[r2SCAN+rVV10//rev-vdW-DF2] CH3CCHCCH3* dissociation to CH3CCHCCH2* + H* over O-precovered (10.9 nm⁻²), Al-terminated θ-CuAl2(001), surface cell area 1.46 nm² (remark: not checked against measurements; the surface itself rearranges; the layer rearranges into a higher form than its reference, and a lower one may exist; the layer has a lower arrangement that the search missed; may include a further rebuilding of the surface): reaction energy (each species adsorbed separately) = -1.23 eV
[scalar-relativistic CCSD(T)] isolated Mo⁰–Xe⁰ atom pair, lowest-energy state found, with respect to the isolated atoms (remark: not checked against measurements): interaction energy (0.35 Å apart) = 8669.5 eV, interaction energy (0.4 Å apart) = 5974.4 eV, interaction energy (0.45 Å apart) = 4308.8 eV, interaction energy (0.5 Å apart) = 3210.8 eV, interaction energy (0.6 Å apart) = 1847.0 eV, interaction energy (0.7 Å apart) = 1074.0 eV
[rev-vdW-DF2] the reaction CH3C(CH2)N* → CH2C(CH2)N* + H* on Ni/Si-terminated NiSi(111) (remark: this method missed its lab check): activation barrier from the adsorbed reactant = 1.09 eV
[optB88-vdW//r2SCAN+rVV10] bare TiN(100), tetrakis(dimethylamido)hafnium adsorbed on a full inhibitor layer of aniline (bound by aniline → C6H6N* + ½ H2; 4.5 per nm²), less one molecule per cell,, 1.78 nm² cell (remark: not checked against measurements): molecular adsorption energy (negative if bound) = -0.90 eV
[r2SCAN+rVV10] ZnO(0001) (wurtzite, hydroxylated, 5.6 bridging OH/nm²), C atom (in C2H6GaO; bonded to 3 H and C) of the adsorbed product of the step O-GaEt2* + H2O → O-GaEt(OH)* + C2H6 (earlier: GaEt3 binds at O-H and loses Et as C2H6), at a coverage of 0.92/nm² (remark: the slab has an unscreened polarization field; the product may have lower forms): bond length C-H = 1.09 Å, bond length C-C = 1.53 Å, height above the adsorbate-free surface's top heavy atom = 3.8 Å
[binary-encounter-Bethe (BEB) theory on Hartree-Fock orbitals with an ωB97M-V threshold] gaseous CrOBr2, name: dibromooxochromium (remark: not checked against measurements; its ionization threshold is unsure; Hartree-Fock's electronic state may differ from DFT's): peak total electron-impact ionization cross section = 11.6 Å², electron energy at the peak of the ionization cross section = 70 eV
[r2SCAN] N on O's site in amorphous In-Ga-Zn oxide (In:Ga:Zn = 3:2:1) (remark: a learned potential made the glass; not checked against measurements, and a related check on crystals missed; a single hole may be bound too weakly): standard deviation over sites of the effective correlation energy U = 0.29 eV
[transition-state theory on r2SCAN+rVV10 with PBEsol's prefactor] isolated Ru adatom on W(110) whose top layer contains Cr at a fraction of 1/4 (remark: not checked against measurements; the slab's magnetism may be an artefact; the added element's arrangement is assumed): rate per path of hopping in the easiest direction (25 °C) = 0.0084 s⁻¹, rate per path of hopping in the easiest direction (100 °C) = 6.4 s⁻¹, rate per path of hopping in the easiest direction (250 °C) = 12000 s⁻¹, rate per path of hopping in the easiest direction (400 °C) = 820000 s⁻¹
[PBE0-D3(BJ)//ωB97X-D3(BJ)] reaction SnCl2(AsH3)(g) + e⁻ → SnCl(AsH3)(g) + Cl⁻(g) (remark: not checked against measurements): thermochemical threshold energy at 0 K = 0.42 eV
[scalar-relativistic MP2] isolated Ne⁰–Lu⁰ atom pair, lowest-energy state found, with respect to the isolated atoms (remark: not checked against measurements): interaction energy (2.2 Å apart) = 0.805 eV, interaction energy (2.4 Å apart) = 0.544 eV, interaction energy (2.6 Å apart) = 0.305 eV, interaction energy (2.8 Å apart) = 0.263 eV, interaction energy (3 Å apart) = 0.178 eV, interaction energy (3.25 Å apart) = 0.094 eV
[B2GP-PLYP-D3(BJ)//ωB97X-D3(BJ)] dissociation of gaseous WCl5(NCO) into WCl5 and NCO (remark: not checked against measurements): bond dissociation energy at 0 K = 2.98 eV
[ωB97X-D3(BJ)] gaseous Hf(N(CH3)2)2(OSiH3)Cp: dipole moment = 1.84 D
[HSE06 (partly with r2SCAN force constants) + T-matrix and Boltzmann transport] B3 aluminium phosphide, Mg-on-Al substitution, -1 charge state, 1 × 10²⁰ defects per cm³, excluding phonon scattering by free carriers (remark: the same calculation in r2SCAN missed its lab check on dopants that give free carriers; the defect's scattering is probably a little low): lattice thermal conductivity at 300 K (with only the defect's force-constant change) = 73.4 W/(m K)
[CCSD(T)//ωB97X-D3(BJ)] the gas-phase dissociative ionization e⁻ + SnMe3 → SnMe2 + CH3⁺ + 2 e⁻ (remark: not checked against measurements): thermochemical threshold energy at 0 K = 11.44 eV
[HSE06 + Boltzmann transport with a constant mean free path] LuPdAl intermetallic (P-62m), after r2SCAN structural relaxation (remark: not checked against measurements): transverse orbital magnetoresistance Δρ/ρ (averaged over three axes, with field times mean free path at 100 T nm) = 2.3 %, transverse orbital magnetoresistance Δρ/ρ (averaged over three axes, with field times mean free path at 1000 T nm) = 56 %, longitudinal orbital magnetoresistance Δρ/ρ (averaged over three axes, with field times mean free path at 100 T nm) = 1.2 %, longitudinal orbital magnetoresistance Δρ/ρ (averaged over three axes, with field times mean free path at 1000 T nm) = 25 %
[optB88-vdW on rev-vdW-DF2 geometries] (100) face of bare copper, ordered monolayer of the thiol C12H26S (R-SH → RS* + ½ H2, R = dodecyl), molecules packed at 3.94 per nm², 1 to a cell (remark: not checked against measurements; without the metal adatoms that real thiolates bind): reaction energy per molecule (from the uncoated surface and the gas, negative if favourable) = -2.76 eV
[r2SCAN] amorphous Ga-Zn mixed oxide with a molar Ga-to-Zn ratio of 1:2, O atom (bonded to 1 Ga and 3 Zn; 2.73 Å from the defect) at interstitial H (charge +1; as a hydroxyl; nearest metals Ga at 2.4 Å, Zn at 2.4 Å, Zn at 2.4 Å, Zn at 2.7 Å and Zn at 2.9 Å) (remark: not checked against measurements; a learned potential made the glass; includes a lasting rearrangement of the glass; without the cell's charged background, about 0.2 eV higher per unit of positive charge; with the core hole its sign may differ): initial-state O 1s binding-energy shift (relative to its element's mean in the defect-free film) = -0.07 eV, initial-state O 1s binding-energy shift (relative to the same atom without the defect) = -0.01 eV
[harmonic transition-state theory on r2SCAN+rVV10//rev-vdW-DF2] reaction Rh(MeCp)(chd)* → Rh(cyclo[CH2CHCHCHCHCH])(MeCp)* + H* on Rh(111), chd: 1,3-cyclohexadiene (remark: the same calculation in rev-vdW-DF2 missed its lab check on barriers; the slab's lower magnetic state isn't used): log10 of the forward rate constant in s⁻¹ (200 °C) = 5.7, log10 of the forward rate constant in s⁻¹ (300 °C) = 7.0, log10 of the forward rate constant in s⁻¹ (400 °C) = 7.8, log10 of the backward rate constant in s⁻¹ (300 °C, per site at unit coverages) = -16.2, log10 of the reaction probability per collision from the gas (300 °C) = 0.0
[r2SCAN + Boltzmann transport with electron-phonon scattering] platinum digermanide (Pnnm), with b the longest axis and c the shortest (remark: this method missed its lab check on Hall coefficients for a constant mean free path): ordinary weak-field Hall coefficient at 295 K (negative if electron-like) (field along a) = 7.39 ×10⁻¹⁰ m³/C, ordinary weak-field Hall coefficient at 295 K (negative if electron-like) (field along b) = 6.14 ×10⁻¹⁰ m³/C, ordinary weak-field Hall coefficient at 295 K (negative if electron-like) (field along c) = 5.06 ×10⁻¹⁰ m³/C, ordinary weak-field Hall coefficient at 295 K (negative if electron-like) (averaged over directions) = 6.20 ×10⁻¹⁰ m³/C, phonon-limited Hall mobility at 295 K (from the means over directions) = 23 cm²/(V s)
[r2SCAN] calcium rhodium germanide (CaRh2Ge2) (I4/mmm), after r2SCAN structural relaxation: mean Fermi velocity = 7.15 ×10⁵ m/s
[HSE06 on r2SCAN geometries] amorphous InGaZnO4 with a low mass density of 5.24 g cm⁻³, In atom (neighbours O at 2.02, 2.11, 2.11 and 2.19 Å; nearest metal Ga at 3.12 Å; 1.82 Å from the defect) at an O vacancy holding one H (charge 0; as H on metal; the missing O was bonded to 2 In and 1 Zn; nearest metals In at 1.8 Å, In at 1.9 Å, Zn at 2.2 Å, Zn at 2.5 Å and In at 3.5 Å) (remark: not checked against measurements; a learned potential made the glass; this method's Ga and In couplings were 30 to 70% too small in two measured radicals; the isotropic part lacks core polarization; this form is never the stable one in HSE06): isotropic ¹¹⁵In hyperfine coupling = 605 MHz, principal ¹¹⁵In hyperfine value (smallest in size) = 557 MHz, principal ¹¹⁵In hyperfine value (middle in size) = 563 MHz, principal ¹¹⁵In hyperfine value (largest in size) = 696 MHz
[r2SCAN] iridium (Fm-3m), free-standing (100) slab, 0.77 nm thick,, 4-atomic-layer-thick film (remark: not checked against measurements): excess energy over the bulk crystal (0 K) = 0.742 eV/atom, excess energy per nominal surface area (0 K) = 3.20 J/m²
[r2SCAN on HSE06 geometries] carbon (Fd-3m), B–vacancy pair, charge -1, spin 1, about C3v symmetry, nucleus: C with 3 C at 1.50 to 1.51 Å, with the most spin, mean of 3 alike: net spin on the atom (in its Voronoi cell) = 0.547 electrons
[scalar-relativistic Hartree-Fock] isolated B⁰–C⁰ atom pair, lowest state identified, spin-unrestricted SCF (remark: unlike r2SCAN's): net number of unpaired spins (0.9 Å apart) = 3
[r2SCAN] RhSi (P213), interstitial Rh (remark: another form has nearly the same energy): relaxation volume (216-site supercell) = 26.9 Å³, distance from the defect atom to the nearest Si atom = 2.15 Å, Bader charge of the Rh defect atom = -1.73 e
[r2SCAN+rVV10] O-covered cubic TaN(100) at a coverage of 1.3 O atoms/nm², starting from the clean surface, 0.77 nm² surface cell (remark: a rebuilt layer, which a real surface needn't reach; the starting surface has a lower form): work function = 3.98 eV, change in work function from the unmodified surface = 0.85 eV
[optB88-vdW//rev-vdW-DF2] reaction of adsorbed TiCl2 with adsorbed H to form adsorbed TiCl and adsorbed HCl on the Al-terminated (110) facet of Al3Ti (remark: the same calculation in rev-vdW-DF2 missed its lab check): activation barrier from the separately adsorbed reactants = 2.03 eV
[RPBE//rev-vdW-DF2] reaction Ti(CH3)CpCl2* + H* → TiCpCl2* + CH4* on Al-terminated γ-TiAl(110) (remark: the barrier may be far too high, as the path may not begin at the reactant's lowest pose): activation barrier from the separately adsorbed reactants = 1.25 eV
[r2SCAN] bixbyite In2O3 (Ia-3), Be on In's site, in its lowest form at each charge (remark: not checked against measurements): lowest principal value of the elastic dipole (positive if it expands the crystal) (charge -1, Fermi level at the valence band top) = -11.9 eV, middle principal value of the elastic dipole (positive if it expands the crystal) (charge -1, Fermi level at the valence band top) = -6.4 eV, highest principal value of the elastic dipole (positive if it expands the crystal) (charge -1, Fermi level at the valence band top) = -2.1 eV
[r2SCAN] cuprite dicopper oxide, Mg interstitial (remark: this charge state isn't settled): distance from the Mg atom to its nearest neighbour, O (charge +2) = 1.96 Å, distance from the Mg atom to its nearest neighbour, O (charge +1) = 1.99 Å, distance from the Mg atom to its nearest neighbour, O (charge 0) = 1.98 Å
[HSE06] oxygen vacancy in amorphous indium–gallium–zinc oxide (In:Ga:Zn atomic ratio 10:1:1), sample #7 (177 atoms), Fermi level at the CBM, relative to ½O2 (remark: a learned potential made the glass; not checked against measurements; the highest saddle's energy is only estimated; corrected for the glass's own relaxation): lowest formation energy plus long-range migration barrier (charge +2) = 2.32 eV
[LDA] tetragonal (P42/nmc) HfO2 with Sc on 3.12% of the cation sites and Ta on 3.12% of the cation sites, stress-free, one quasi-random Hf30ScTaO64 cell (remark: the same calculation in r2SCAN+rVV10 missed its lab check; the cell is held, and may deform if free; linear only in small fields; functionals disagree widely): mean static permittivity (at fixed strain) = 69.6, lowest principal static permittivity (at fixed strain) = 18.5, middle principal static permittivity (at fixed strain) = 93.1, highest principal static permittivity (at fixed strain) = 97.2